Simulation summary

BaGe<sub>2</sub>Te<sub>5</sub> (Fd-3m, No. 227); r2SCAN+rVV10; V/N 37.5 Å3/atom
Li<sub>2</sub>LaScCd<sub>2</sub>Sb<sub>4</sub> (P-3m1, No. 164), temperature: 300, bands: hse06; Boltzmann transport at a constant relaxation time (r2SCAN's bands fitted to HSE06's, with spin-orbit coupling); S (undoped, T = 300 K) 25 μV K⁻¹
Nb2S (P4/mmm); r2SCAN, from the Fermi surface; ⟨ω<sub>p</sub>⟩ 3.45 eV
PdIr3O8 (Cmmm); r2SCAN; V/N 10.7 Å3/atom